Computed values

Formula, System, Functional, Remark, Result
surface reaction SiH₂SiH₂(ads) → 2 SiH₂(ads) on the Si-terminated (210) face of HfSi (lattice parameters b < c < a), -, harmonic transition-state theory on r²SCAN+rVV10//rev-vdW-DF2, the same calculation in rev-vdW-DF2 missed its lab check on barriers, "log10(kf/s⁻¹) at 200 °C 2.8; log10(kf/s⁻¹) at 300 °C 4.6; log10(kf/s⁻¹) at 400 °C 5.8; log₁₀(k_−1/s⁻¹), reverse step, per site with θ = 1 for each reacting adsorbate, T = 300 °C 7.3"
reaction Rh(hfac)(CO)2* + O* → Rh(CO)2* + CF3C(O)2CHC(CF3)O* on Rh(211) precovered with 5.6 O per nm², "1.78 nm² cell, hfac: hexafluoroacetylacetonate", harmonic transition-state theory on optB88-vdW//rev-vdW-DF2, "the same calculation in rev-vdW-DF2 missed its lab check on clean surfaces' barriers; the layer rearranges into a higher form than its reference, and a lower one may exist; the barrier may be too low, as DFT didn't follow the whole path; DFT didn't follow the whole path; may be too fast, as any rise to the separated fragments isn't counted", "log10 of the forward rate constant in s⁻¹ at 200 °C, per site at unit coverages 0.5; log10 of the forward rate constant in s⁻¹ at 300 °C, per site at unit coverages 2.5; log10 of the forward rate constant in s⁻¹ at 400 °C, per site at unit coverages 4.0"
the reaction Mo(N(CH3)2)4* → Mo(CH3NCH2)(N(CH3)2)3* + H* on Mo(110) precovered with 9.1 CO per nm², 1.75 nm² cell, harmonic transition-state theory on rev-vdW-DF2, "this method missed its lab check on clean surfaces' barriers; may be too fast, as any rise to the separated fragments isn't counted", log10(kf/s⁻¹) at 200 °C 10.7; log10(kf/s⁻¹) at 300 °C 11.1; log10(kf/s⁻¹) at 400 °C 11.4
Al(CH₃)₂Cl* → Al(CH₃)₂* + Cl* on Al/Ni-terminated NiAl(110) with 7.5 Cl/nm² preadsorbed, A = 0.94 nm², harmonic transition-state theory on r²SCAN+rVV10//rev-vdW-DF2, "the same calculation in rev-vdW-DF2 missed its lab check on clean surfaces' barriers; the layer rearranges into a higher form than its reference, and a lower one may exist; an adsorbed state may be short-lived; no saddle was found on the path; may be too fast, as any rise to the separated fragments isn't counted", log10(kf/s⁻¹) at 200 °C 3.7; log10(kf/s⁻¹) at 300 °C 5.4; log10(kf/s⁻¹) at 400 °C 6.7
reaction Ir(CH2CHCHCH2)(Cp)* → Ir(cyclo[CCHCHCHCH])(CH2CHCHCH2)* + H* on Ir(211), -, harmonic transition-state theory on RPBE//rev-vdW-DF2, -, log10(kf/s⁻¹) at 200 °C 10.7; log10(kf/s⁻¹) at 300 °C 11.1; log10(kf/s⁻¹) at 400 °C 11.5
NiCl₂* dissociation to NiCl* and Cl* on the Ni/Si-terminated NiSi(111) surface at a preadsorbed N(CH₃)₂ coverage of 3.5 nm⁻², A = 1.16 nm², harmonic transition-state theory on rev-vdW-DF2, "this method missed its lab check on clean surfaces' barriers; the layer rearranges into a higher form than its reference, and a lower one may exist; it may split as it lands", log10(kf/s⁻¹) at 200 °C 7.4; log10(kf/s⁻¹) at 300 °C 8.3; log10(kf/s⁻¹) at 400 °C 8.9
reaction AlH2(Cp)* → AlH2* + (Cp)* on Al-terminated Ni2Al3(10-11), -, harmonic transition-state theory on r²SCAN+rVV10//rev-vdW-DF2, "the same calculation in rev-vdW-DF2 missed its lab check on barriers; an adsorbate's ring lies on the surface, and has nearly left its metal; an earlier saddle may be higher; no saddle was found on the path", log10(kf/s⁻¹) at 200 °C 10.9; log10(kf/s⁻¹) at 300 °C 11.7; log10(kf/s⁻¹) at 400 °C 12.3
the reaction CF2C(O)CC(CF)O* → CC(O)CC(CF2)O* + F* on Al/Cu-terminated η2-CuAl(001) (axes b < c < a), -, harmonic transition-state theory on rev-vdW-DF2, "this method missed its lab check on barriers; no saddle, as the path falls straight to the products", "log10(kf/s⁻¹) at 200 °C 12.2; log10(kf/s⁻¹) at 300 °C 12.2; log10(kf/s⁻¹) at 400 °C 12.2; log₁₀(k_−1/s⁻¹), reverse step, per site with θ = 1 for each reacting adsorbate, T = 300 °C -8.9"
"*CH₃CH₂I → *C₂H₅ + *I on CH₂CHCH₂*-precovered Ru(0001), 2.9 CH₂CHCH₂* nm⁻²", A = 1.02 nm², harmonic transition-state theory on r²SCAN+rVV10//rev-vdW-DF2, the same calculation in rev-vdW-DF2 missed its lab check on clean surfaces' barriers; the program warned about an electronic state, "log10(kf/s⁻¹) at 200 °C 12.6; log10(kf/s⁻¹) at 300 °C 12.7; log10(kf/s⁻¹) at 400 °C 12.8; log₁₀(k_−1/s⁻¹), reverse step, per site with θ = 1 for each reacting adsorbate, T = 300 °C -3.3"
the reaction NH3* + Br* → NH2* + HBr* on Mo/Si-terminated tetragonal MoSi2(110), -, harmonic transition-state theory on rev-vdW-DF2, this method missed its lab check on barriers, "log10 of the forward rate constant in s⁻¹ at 200 °C, per site at unit coverages -3.9; log10 of the forward rate constant in s⁻¹ at 300 °C, per site at unit coverages -1.2; log10 of the forward rate constant in s⁻¹ at 400 °C, per site at unit coverages 0.7; log₁₀(k_−1/s⁻¹), reverse step, per site with θ = 1 for each reacting adsorbate, T = 300 °C 10.0"
the reaction SiCl3I* → SiCl2I* + Cl* on Si/Ti-terminated C54-TiSi2(131) (axes a < b < c), -, harmonic transition-state theory on r²SCAN+rVV10//rev-vdW-DF2, the same calculation in rev-vdW-DF2 missed its lab check on barriers; an adsorbate has partly split; it probably has a faster way to split; further bonds break past the saddle, log10(kf/s⁻¹) at 200 °C 11.3; log10(kf/s⁻¹) at 300 °C 11.5; log10(kf/s⁻¹) at 400 °C 11.6
"CO₂* dissociation to CO* + O* over O-precovered (12.9 nm⁻²), Si-terminated tetragonal WSi₂(112)", A = 1.24 nm², harmonic transition-state theory on optB88-vdW//rev-vdW-DF2, "the same calculation in rev-vdW-DF2 missed its lab check on clean surfaces' barriers; the surface itself rearranges; the layer rearranges into a higher form than its reference, and a lower one may exist; may include a further rebuilding of the surface", "log10(kf/s⁻¹) at 200 °C 0.8; log10(kf/s⁻¹) at 300 °C 3.1; log10(kf/s⁻¹) at 400 °C 4.7; log₁₀(k_−1/s⁻¹), reverse step, per site with θ = 1 for each reacting adsorbate, T = 300 °C -3.0; log10 of the unblocked reaction probability per gas-surface encounter at 300 °C (no blocking by the layer) -6.4"
reaction Al(CH3CH(CH2)CH3)3* → Al(CH3CH(CH2)CH3)2* + CH3CH(CH2)CH3* on Al-terminated θ-CuAl2(001) precovered with 1.6 hfac per nm², "1.83 nm² cell, hfac: hexafluoroacetylacetonate", harmonic transition-state theory on rev-vdW-DF2, "this method missed its lab check on clean surfaces' barriers; the surface itself rearranges; it may split as it lands; the barrier may be far too high, as the top wasn't joined to the reactant; no saddle, as the path falls straight to the products; may be too fast, as any rise to the separated fragments isn't counted", log10(kf/s⁻¹) at 200 °C 5.9; log10(kf/s⁻¹) at 300 °C 6.6; log10(kf/s⁻¹) at 400 °C 7.1
the reaction Co(CO)4* → Co(CO)3* + CO* on Si-terminated CoSi2(111) precovered with 8.1 Cl per nm², 1.12 nm² cell, harmonic transition-state theory on r²SCAN+rVV10//rev-vdW-DF2, "the same calculation in rev-vdW-DF2 missed its lab check on clean surfaces' barriers; the surface itself rearranges; may be too fast, as any rise to the separated fragments isn't counted", log10(kf/s⁻¹) at 200 °C 3.4; log10(kf/s⁻¹) at 300 °C 5.2; log10(kf/s⁻¹) at 400 °C 6.5; log10 of the unblocked reaction probability per gas-surface encounter at 300 °C (no blocking by the layer) -8.6
reaction Ru(acac)2(CO)2* → Ru(acac)(CO)2* + acac* on Al-terminated RuAl(100) precovered with 1.9 acac per nm², "1.61 nm² cell, acac: acetylacetonate", harmonic transition-state theory on RPBE//rev-vdW-DF2, "an adsorbed state may be short-lived; the barrier may be far too high, as the path may not begin at the reactant's lowest pose; may be too fast, as any rise to the separated fragments isn't counted", log10(kf/s⁻¹) at 200 °C 2.0; log10(kf/s⁻¹) at 300 °C 4.1; log10(kf/s⁻¹) at 400 °C 5.5
dissociation of adsorbed HfNF₃ into adsorbed HfF₃ and N on Hf/N-terminated HfN(100), -, harmonic transition-state theory on r²SCAN+rVV10//rev-vdW-DF2, the same calculation in rev-vdW-DF2 missed its lab check on barriers; the saddle has no imaginary mode on a rigid slab, "log10(kf/s⁻¹) at 200 °C -22.0; log10(kf/s⁻¹) at 300 °C -15.8; log10(kf/s⁻¹) at 400 °C -11.4; log₁₀(k_−1/s⁻¹), reverse step, per site with θ = 1 for each reacting adsorbate, T = 300 °C 7.0"